crystal	space group	case	method	remark	result
Mg4RhPd2Au	R-3m	neutral Au vacancy, 32-atom cell, from the pure elements	rMS-RPBEl	doubtful: it includes the strain energy of another functional's geometry	formation energy 1.42 eV
orthorhombic Al3Nb4	Cmmm	Sn(Al), 1-in-12 replacement	HSE06 hybrid DFT	-	substitution energy 1.09 eV
monoclinic Nb7Ta2(010) slab	C2/m	4.6 Å thick film	r2SCAN meta-GGA	doubtful	density of states within about 0.2 eV of the Fermi level 1.258 states/eV per atom
tetragonal Ni3Cr	P4/mmm	V(Ni)⁰ (next to 12 Ni), 36-atom simulation cell	r2SCAN meta-GGA	-	mean outward shift of the defect site's first shell of neighbours -0.020 Å; largest shift of a host atom 0.030 Å
MgIr2O6	P42/mnm	-	r2SCAN meta-GGA	-	lattice constant a 4.520 Å; lattice constant c 9.276 Å; density 8.845 g/cm³; mean distance to the nearest neighbour 1.940 Å; shortest distance between two atoms 1.921 Å
CaC4O4	I41/amd	(110) surface, 7.3 Å film	HISS	-	calculated band gap 5.83 eV
orthorhombic Al4OsFe	Pmc21	-	GGA-PBEsol	-	net magnetic moment 0.03 μB/atom
monoclinic HgBa2PSb(100) slab	P21/m	7.6 Å thick film	TASK	-	ionization energy 2.68 eV
rhombohedral ZrLaN2	R-3m	C(N), 1-in-14 replacement	GGA-PBEsol	-	density of states within about 0.4 eV of the Fermi level 0.268 states/eV per atom
monoclinic ordered Ga0.875Al0.125As0.25Sb0.75	Cm	O(i)⁰, 32-atom supercell, referenced to the pure elements	vdW-DF	doubtful: it includes the strain energy of another functional's geometry	formation energy -1.56 eV
FeRh2Pt	P4/mmm	neutral Fe-on-Pt antisite, 32-atom cell, from the pure elements	HSE06 hybrid DFT	doubtful: it includes the strain energy of another functional's geometry	formation energy 0.44 eV
trigonal SnGeSe3	P-31m	Bi(Sn), 1-in-6 replacement	r2SCAN meta-GGA	doubtful: the cells may differ in a second way, such as a distortion that only some of them made, so their differences needn't come from the stated change	density of states within about 0.4 eV of the Fermi level 0.274 states/eV per atom
tetragonal SnNi2LaP	P4/nmm	-	DFT-LDA	doubtful: it includes the strain energy of another functional's geometry	formation energy -0.80 eV/atom
ScHCl	R-3m	neutral Cl vacancy, 24-atom cell, from the pure elements	PET-OMAD-S (machine-learned potential)	doubtful: it includes the strain energy of another functional's geometry	formation energy 3.79 eV
tetragonal Ru5Hf4Y(110) slab	P4/mmm	4.6 Å thick film	HSE03	-	work function 4.07 eV
orthorhombic SnCuNb	Pnma	-	r²SCAN+D3(BJ)-ATM	-	density of states within about 0.4 eV of the Fermi level 0.283 states/eV per atom
trigonal Ga2Mo3VC2(11-20) slab	P3m1	4.5 Å thick film	DFT-LDA	doubtful: the average over energy may be far from the value at the Fermi level itself, and can even change the other way	density of states within about 0.2 eV of the Fermi level 0.812 states/eV per atom
BaCuBiSe3	P21/m	(010) surface, 4.2 Å film	N12	-	electron affinity 2.61 eV
trigonal PdPtSrO6	P312	-	SevenNet-0 (machine-learned potential)	without LO-TO splitting	highest zone-center phonon frequency 583 cm-1
orthorhombic SnRh6Ti3Ge2	Immm	-	HSE12	-	calculated band gap 0.00 eV
trigonal Al2Pt2LaMg(10-10) slab	P-3m1	11.4 Å thick film	GGA-PBEsol	-	work function 4.40 eV
Ca6NbO8	I4/mmm	-	r2SCAN meta-GGA	-	lattice constant a 6.722 Å; lattice constant c 9.506 Å
tetragonal Ag4BaSb2(100) slab	P42/mnm	8.5 Å thick film	HISS	-	calculated band gap 0.00 eV
monoclinic NbScO4(110) slab	C2/m	11.1 Å thick film	HISS+SOC	doubtful: it includes the strain energy of another functional's geometry	surface energy 0.80 J/m2